First-principles data

r²SCAN predicts that Hg<sub>2</sub>Cd<sub>2</sub>S<sub>3</sub>Te (space group Pm) has an average distance from S to its 4 nearest neighbors of 2.580 Å.

PBEsol gives Pt2Cu (space group I4/mmm) a DOS near E<sub>F</sub> (about ±0.2 eV) of 1.210 states/eV per atom, a mean Fermi speed of 3.541 10⁵ m/s, a direction-averaged Drude plasma frequency of 6.590 eV, an in-plane Drude plasma frequency of 7.126 eV, an ω<sub>p</sub> ∥ c of 5.358 eV and a ⟨ρλ⟩ (orientational average) of 5.700 10⁻¹⁶ Ω m².

PBEsol gives AgBaN<sub>2</sub> (space group P4/mmm) a computed E<sub>g</sub> of 0.00 eV.

PET-OMAD-S (machine-learned potential) predicts that Hf<sub>3</sub>SiO<sub>8</sub> (space group I-42m) has a lowest zone-center optical phonon frequency (negative if imaginary) of 92.30 cm-1.

HSE06 gives Al<sub>3</sub>Cu<sub>2</sub>Y (space group P6/mmm) (remark: without LO-TO splitting) a highest phonon wavenumber at q = 0 (without LO–TO splitting) of 459 cm-1.

PBEsol gives TaHfB<sub>4</sub> (space group P6/mmm) an elastic stiffness constant C<sub>33</sub> of 480.4 GPa, an elastic stiffness constant C<sub>44</sub> of 264.8 GPa, a ν<sub>H</sub> of 0.180, a v<sub>L</sub> (polycrystal) of 7.153 km s⁻¹, a transverse wave speed c<sub>T</sub> in a polycrystalline solid of 4.468 km s⁻¹ and a Debye temperature Θ<sub>D</sub> from the average sound velocity of 695.4 K.

r²SCAN+D3(BJ) gives BiSbTe2Br2 (space group Pm) (on the lattice of BiSbTe2I2) a lowest zone-center optical phonon frequency (negative if imaginary) of 42.66 cm-1.

r²SCAN gives Cu<sub>2</sub>Pt<sub>2</sub>AsPS<sub>4</sub> (space group Cm) (under an applied pressure of 8 GPa) (remark: without LO-TO splitting) a highest phonon wavenumber at q = 0 (without LO–TO splitting) of 471 cm-1.

PBEsol predicts that AuPt<sub>3</sub> (space group P4/mmm) has a mean atomic volume of 15.5 A^3/atom.

r²SCAN+SOC predicts that Cd<sub>2</sub>Si<sub>2</sub>PAs<sub>3</sub> (space group C2) has an electron effective mass m* of 0.13 m₀.

r²SCAN predicts that InIr<sub>2</sub>Y<sub>2</sub> (space group Immm) ((100) biaxial strain, ε = +3%) has a longest Ir bond length in the first coordination shell of 3.471 Å and a strain component in the direction normal to (100) of -3.109 %.

r²SCAN gives PdCo<sub>2</sub>Mn (space group P4mm) (under an applied pressure of 3 GPa) a lattice parameter along the a axis of 2.765 Å, a c lattice constant of 6.589 Å, a D<sub>calc</sub> of 9.205 g/cm3, a mean NN distance of 2.475 Å, a shortest bond length from Co to its first coordination sphere of 2.355 Å and a longest Co bond length in the first coordination shell of 2.962 Å.

HSE06 gives Cu<sub>2</sub>SrGeP (space group I4mm) (fixed SrPd<sub>2</sub>GeP cell) a computed E<sub>g</sub> of 0.00 eV.

OFR2 gives Hf2Ti2CN3 (space group Pmm2) (remark: doubtful: it includes the strain energy of another functional's geometry) an E<sub>form</sub> of -1.76 eV per atom.

HSE06 gives MgBi4O8 (space group P-1) (-2% biaxial strain in the (001) plane) a computed direct gap E<sub>g</sub>,dir of 2.198 eV, a strain energy per atom of 6.832 meV atom⁻¹ and a mean in-plane normal stress in the tension-positive convention of -3.678 GPa.

PBEsol gives IrCsSe<sub>2</sub> (space group P6<sub>3</sub>/mmc) an electron effective mass m* of 0.31 m₀.